Computed values

Calculations on Sc3Mg2Cu (P4/mmm) with r²SCAN yield a Bader volume averaged over Sc sites of 16.3 Å^3, a Bader volume averaged over Mg sites of 25.9 Å^3 and a Bader volume averaged over Cu sites of 27.5 Å^3. Calculations on La2SbTe (R-3m) with r²SCAN+rVV10 yield a La 5d orbital occupancy per atom of 2.1, a La 4f orbital occupancy per atom of 0.2, an occupied La 4f band center relative to the Fermi level of -2.03 eV, a Sb 5s orbital occupancy per atom of 1.5, an occupied Sb 5s band center relative to the Fermi level of -9.30 eV and a Sb 5p orbital occupancy per atom of 3.7. With r²SCAN, we obtain for Au8ZnSn2 (C2/m, monoclinic) an Au 5d PDOS at EF (states/eV/Au atom) of 0.079, a Zn 3d PDOS at EF (states/eV/Zn atom) of 0.006, a Sn 5s PDOS at EF (states/eV/Sn atom) of 0.096 and a Sn 5p PDOS at EF (states/eV/Sn atom) of 0.44. Calculations on MnSbO4 (Cmmm) with r²SCAN+U yield a C44 of 67.4 GPa, a C55 of 91.4 GPa and a C66 of 29.1 GPa. With r²SCAN+rVV10, we obtain for MnGaSe3 (Cmc21) an electric field gradient Vzz at Mn of 0.97 ×10²¹ V/m², a ηQ(Mn) of 0.24, a Mn NQCC (absolute value) of 7.74 MHz, a highest-frequency Mn NQR line of 2.30 MHz, an electric field gradient Vzz at Ga of 3.17 ×10²¹ V/m² and a ηQ(Ga) of 0.75. Calculations on Sr2Pd5Ga4 (Fmmm, orthorhombic) with r²SCAN yield a Drude plasma frequency of 3.35 eV, a vF,rms of 4.55 ×10⁵ m/s, a product of resistivity and mean free path of 21.9 ×10⁻¹⁶ Ω m², a minimum plasma energy ħω_p of 2.65 eV, a maximum plasma energy ħω_p of 4.32 eV and a ρλ along the most favorable axis of 14.5 ×10⁻¹⁶ Ω m². With r²SCAN, we obtain for MnFe6Ga (P-6m2, hexagonal) an Im ε_inter at ħω = 3 eV of 16 and an Im ε_inter at ħω = 5 eV of 6.8. Calculations on Sn2Te3 (P-1, triclinic) with r²SCAN+rVV10 yield a ΔHf of -0.14 eV/atom. Calculations on Zr2Rh6C (Fm-3m, cubic) with r²SCAN yield an Im ε_inter at ħω = 0.5 eV of 41, an Im ε_inter at ħω = 0.75 eV of 29, an Im ε_inter at ħω = 1 eV of 21, an Im ε_inter at ħω = 1.25 eV of 13, an Im ε_inter at ħω = 1.5 eV of 25 and an Im ε_inter at ħω = 2 eV of 23. With r²SCAN, we obtain for Sc2Mg3Al3 (P-6m2, hexagonal) an electric field gradient Vzz at Mg of -0.79 ×10²¹ V/m², a ηQ(Mg) of 0.55, a Mg NQCC (absolute value) of 3.79 MHz, a highest-frequency Mg NQR line of 1.08 MHz, an electric field gradient Vzz at Al of 1.97 ×10²¹ V/m² and a ηQ(Al) of 0.58. Calculations on NdAuAl (Pnma) with r²SCAN yield a reflectivity (450 nm) of 42 %, a reflectivity (550 nm) of 52 %, a reflectivity (633 nm) of 56 % and a reflectivity (650 nm) of 56 %. Calculations on Pb2SCl2 (P-3m1, trigonal) with r²SCAN + SOC yield a SOC-induced valence-band spin splitting of 0.00 meV, a valence-band linear Rashba/Dresselhaus spin-splitting coefficient of 0.00 eV Å, an energy separation of the spin-split conduction bands of 0.00 meV and a conduction band spin splitting parameter αc of 0.00 eV Å. With r²SCAN, we obtain for Sc4PdTe (Pnma, orthorhombic) a mean net atomic charge of Sc from Bader analysis of 1.21 e, a mean net atomic charge of Pd from Bader analysis of -2.92 e and a mean net atomic charge of Te from Bader analysis of -1.91 e. Calculations on Ba2SrTaO6 (P21/c) with r²SCAN yield a cell volume per atom of 16.4 A^3/atom. With r²SCAN, we obtain for Rh6CuZn5 (Immm, orthorhombic) (remark: metallic, and in good metals electrons carry most of the heat) a Pugh's ductility index (B/G) of 2.54, a P-wave velocity VP of 5.34 km/s, a sound velocity vT (shear mode) of 2.71 km/s, an average speed of sound of 3.04 km/s, a characteristic Debye temperature Θ of 383 K and a minimum lattice thermal conductivity κ_min of 1.1 W/mK. Calculations on Zn4B6O12S (I-43m, cubic) with HSE yield a computed E_gap of 6.54 eV. Calculations on MgPtNbO6 (P42nm, tetragonal) with r²SCAN yield a computed electronic band gap Eg with SOC included of 0.00 eV. Calculations on Cd2CP2O6Cl2·5H2O (P-1, triclinic) with r²SCAN+rVV10 yield a P 3p orbital occupancy per atom of 1.3, an occupied P 3p band center relative to the valence band maximum of -5.03 eV, an O 2p orbital occupancy per atom of 5.1, an occupied O 2p band center relative to the valence band maximum of -3.03 eV, a Cl 3p orbital occupancy per atom of 5.1 and an occupied Cl 3p band center relative to the valence band maximum of -2.53 eV. Calculations on Hf2PdPt (Pmn21, orthorhombic) with r²SCAN yield a mean net atomic charge of Hf from Bader analysis of 1.75 e, a mean net atomic charge of Pd from Bader analysis of -1.45 e and a mean net atomic charge of Pt from Bader analysis of -2.06 e. Calculations on EuHfP2 (R-3m, rhombohedral) with r²SCAN yield a density of states at the Fermi level with spin-orbit coupling of 0.78 per eV per atom. With r²SCAN+rVV10, we obtain for YCoBr (P-3m1, trigonal) a shortest Co–Co distance of 2.26 Å, a distance between the nearest yttrium and cobalt atoms of 2.88 Å and a distance between the nearest yttrium and bromine atoms of 2.94 Å. With r²SCAN+rVV10, we obtain for Ag7Te3Se (Cm, monoclinic) a ΔHf of -0.04 eV/atom. With r²SCAN+U, we obtain for CaLa2CrO6 (P-1, triclinic) an average electron effective mass of 2.30 m_e. With r²SCAN+rVV10, we obtain for C11H7NO2 (P-1, triclinic) an effective mass of holes at an angle of 8° to [10−1] of 3.1 m_e and an effective mass of holes at an angle of 19° to [101] of 3.9 m_e. With r²SCAN, we obtain for Sr2Au6Ga3 (R-3c, rhombohedral) a Ga NQCC (absolute value) of 18.3 MHz and a highest-frequency Ga NQR line of 9.79 MHz. With r²SCAN+rVV10, we obtain for C12H13N3O (P-1, triclinic) a C24 of 0.4 GPa, a C25 of -2.1 GPa, a C26 of -0.9 GPa, a C34 of 3.7 GPa, a C35 of 6.4 GPa and a C36 of 0.4 GPa. Calculations on Ta2Co2In (P4/mbm, tetragonal) with r²SCAN yield a ΔHf of -0.10 eV/atom. Calculations on Nd3CuGeSe7 (P63) with HSE (remark: 4f levels left out) yield a computed E_gap of 2.13 eV. With r²SCAN, we obtain for Mn2ZnGe (P4/mmm) a reflectivity (450 nm) of 46 %, a reflectivity (550 nm) of 47 %, a reflectivity (633 nm) of 49 % and a reflectivity (650 nm) of 49 %. Calculations on Sn3PoS8 (R-3m, rhombohedral) with r²SCAN+rVV10 yield an E(VB) − E(VB−1) of 0.40 eV. Calculations on LaPdAlN (P4/nmm) with r²SCAN yield a cell volume per atom of 17.5 A^3/atom. Calculations on ZrSnSe3S (Pmn21, orthorhombic) with r²SCAN+rVV10 yield an Im ε_inter at ħω = 0.5 eV of 0.50, an Im ε_inter at ħω = 0.75 eV of 1.7, an Im ε_inter at ħω = 1 eV of 3.5, an Im ε_inter at ħω = 1.25 eV of 3.7, an Im ε_inter at ħω = 1.5 eV of 6.7 and an Im ε_inter at ħω = 2 eV of 6.9.